{"compound": "NaLiSrSiO4", "space_group": "I-4", "system": "-1% biaxial strain in the (001) plane", "method": "DFT-HSE06", "computed E_gap [eV]": 6.47}
{"compound": "LiCd2AlSe4", "space_group": "#121", "method": "N12", "computed E_gap [eV]": 1.72}
{"compound": "SrHOI", "space_group": "#186", "method": "DFT-HSE06", "computed E_gap [eV]": 4.64}
{"compound": "LaSiAl3", "space_group": "I4mm", "method": "DFT-HSE06", "computed E_gap [eV]": 0.00}
{"compound": "BaSn2N2", "space_group": "#166", "method": "optB86b-vdW", "remark": "doubtful: the gap is so narrow that the bands may be crossed or inverted", "computed E_gap [eV]": 0.09}
{"compound": "CoPtW2P4", "space_group": "#164", "system": "fixed CoNiW2P4 cell", "method": "DFT-HSE06", "computed E_gap [eV]": 0.00}
{"compound": "Hf2TiN2", "space_group": "#166", "system": "strained +3.38% in shear between [0001] and [1-100]", "method": "HSE03+SOC", "computed E_gap [eV]": 0.00}
{"compound": "Na3PTe4", "space_group": "#217", "method": "DFT-HSE06", "computed E_gap [eV]": 0.47}